GGA-PBEsol run on beta-NaS, antimony atom occupying a sulfur lattice site (Sb_S), +1% (0001) epitaxial strain, dopant fraction 1/16 finished: substitutional energy = 1.91 eV
r²SCAN run on CaCuP (calcium copper phosphide) in #194, neutral calcium vacancy (V_Ca), 24-atom simulation cell, with respect to the elemental phases finished: E_f = 3.66 eV
r²SCAN run on In₃NP₂ in #6 finished: volume per atom = 21.9 Å3/atom
HSE run on zinc-blende AlP finished: theoretical E_gap = 2.36 eV; vs lab value: band gap = 2.45 eV (300 K, indirect)
MACE-MPA-0 (machine-learned potential) run on MgZn₅S₂Se₃Te in #6 finished: B0 = 51 GPa
GGA-PBEsol run on Cd₂SSe in #160 finished: unit-cell parameter a = 4.212 Å, unit-cell parameter c = 20.68 Å, crystal density = 5.267 g/cc, mean NN distance = 2.553 Å, average nearest-neighbor distance around S (CN = 4) = 2.545 Å
GGA-PBEsol run on tetragonal HfO₂, (100) surface plane, d_slab = 7.1 Å finished: surface energy = 1.18 J/m2
GGA-PBE run on InGaNSb in #156, (112̄0) surface plane, d_slab = 5.8 Å finished: surface energy = 0.34 J/m2
r²SCAN run on Ta-W compound Ta₂W in #123, neutral tungsten-on-tantalum antisite (W_Ta) (next to 8 Ta), 24-atom cell, W-rich growth conditions finished: E_f = -0.20 eV
r²SCAN run on CV2 in P-3m1, neutral H interstitial, under +2.25% of biaxial strain in the (0001) plane, 27-atom cell, C-rich (remark: doubtful: it includes the strain energy of another functional's geometry) finished: E_f = -0.52 eV
GGA-PBEsol run on Hf-Au compound Hf₂Au in #139 finished: electronic DOS in a window of about ±0.4 eV centered on the Fermi energy = 0.484 states/eV per atom
HSE06@PBE run on GaP (gallium phosphide), (110) film, thickness t ≈ 10 Å finished: CBM depth below vacuum = 4.17 eV